compound & symmetry & system & functional & remark & result & measured \\
\hline
ordered Sn0.125Ge0.875S0.125Se0.625Te0.25 & Pm, #6 & - & LDA & doubtful: it includes the strain energy of another functional's geometry & mixing energy relative to Ge8SSe5Te2 and Sn8SSe5Te2 in the Pm structure 1.595 meV atom⁻¹ & - \\
BiSbSe3 & Pnma, #62 & (100) surface plane, 5.8 Å slab & PBE & - & ionisation energy 5.41 eV & - \\
TaSi3C4 & P3m1, #156 & - & GFN1-xTB (tight binding) & - & atomic volume 11.9 Å³/atom & - \\
CsPbBr3 & Pnma, #62 & (010) surface plane, 4.5 Å slab & HSE06@PBE & - & ionisation energy 6.41 eV & CsPbBr3 (Pnma): ionisation energy = 5.91 eV (film, UPS) \\
Co2AsI & P-6m2, #187 & (11-20) surface plane, 10.8 Å slab & r2SCAN & - & vacuum work function 4.61 eV & - \\
wurtzite LiF & - & substitutional O impurity at the F site, 1 out of 18 & PBEsol & - & net spin magnetisation per cell 1 μB; largest local magnetic moment (spin contribution) 0.699 μB & - \\
Cs2Pd3S4 & Fmmm, #69 & - & PBEsol & - & static dielectric constant κ 9.9 & Cs2Pd3S4 (C2/m): static permittivity = 8 (approximate value) \\
GaAl5N6 & P31m, #157 & substitutional C impurity at the N site (site 2 of 3), 1 out of 18 & PBEsol & - & net spin magnetisation per cell 0.999 μB; largest local magnetic moment (spin contribution) 0.266 μB & - \\
TiMoN2 & P-6m2 & Sn substituting for Mo, 25% Sn & r2SCAN & - & density of electronic states g(E) within roughly 0.4 eV on either side of the Fermi level 0.448 states/eV per atom & - \\
ordered Mg0.25Zn0.75O & Cm, #8 & (010) surface plane, 6.5 Å slab & PBE+D3 & - & EA 4.05 eV & - \\
GaVC2 & R3m, #160 & (11-20) surface plane, 8.2 Å slab & LDA & doubtful: it includes the strain energy of another functional's geometry & specific surface energy 2.18 J/m^2 & - \\
cubic Na3Bi & - & (110) surface plane, 8.1 Å slab & rev-vdW-DF2 & doubtful: it includes the strain energy of another functional's geometry & specific surface energy 0.44 J/m^2 & - \\
Cu4TiP2As2 & P4/mmm & neutral As-on-Ti antisite, 36-atom cell, from the pure elements & r2SCAN & doubtful: it includes the strain energy of another functional's geometry & defect formation energy 4.27 eV & - \\
AgAuHg2Te2I2 & Pmc21, #26 & - & PBEsol & - & atomic volume 32.6 Å³/atom & - \\
Si9C8N & Cm, #8 & close dopant pair & LDA & - & calculated largest gap near E_F 2.222 eV; calculated gap between the highest occupied and lowest unoccupied levels 0.000 eV & - \\
TiCrN2 & P4/mmm, #123 & - & r2SCAN & - & density of electronic states g(E) within roughly 0.2 eV on either side of the Fermi level 0.292 states/eV per atom; average Fermi velocity 6.237 10⁵ m/s; near-E_F spin polarization -21.59 %; largest local magnetic moment (spin contribution) 2.603 μB & - \\
Ti4Nb3Al9 & P4/mmm, #123 & neutral Nb monovacancy (site 1 of 2), 32-site supercell & r2SCAN & doubtful: the average over energy may be far from the value at the Fermi level itself, and can even change the other way & density of electronic states g(E) within roughly 0.4 eV on either side of the Fermi level 0.596 states/eV per atom & - \\
TaWSe4 & P-6m2 & In substituting for W, 1 in 4 & PBE+D3(BJ) & - & energy of substitution 3.65 eV & - \\
HfZrN & Cmmm, #65 & substitutional B impurity at the N site (next to 4 Hf and 2 Zr), 1 out of 8 & PBEsol & - & density of electronic states g(E) within roughly 0.4 eV on either side of the Fermi level 0.502 states/eV per atom & - \\
Sr2HfRuO6 & I4/m & (100) surface, 5.6 Å film & PW91 & - & ionisation energy 3.81 eV & - \\
Ni3Al4 & C2/m, #12 & (001) surface plane, 4.5 Å slab & PBEsol & - & density of electronic states g(E) within roughly 0.2 eV on either side of the Fermi level 0.613 states/eV per atom & - \\
CaBiS2F & P4/nmm, #129 & two-dimensional (2D) nanosheet, layer count 2 & LDA & doubtful: the k-points may have missed a band edge, or a crossing of bands & calculated VBM–CBM gap 0.43 eV & - \\
AuGa2 & Fm-3m & neutral Au vacancy, 24-atom cell & r2SCAN & - & mean outward displacement of first-shell atoms from the defect site -0.205 Å; maximum change in position of a host atom 0.205 Å & - \\
MgZn2S3 & P3m1, #156 & neutral Zn monovacancy (site 2 of 2), 24-site supercell & r²SCAN+D3(BJ) & - & largest local magnetic moment (spin contribution) 0.262 μB & - \\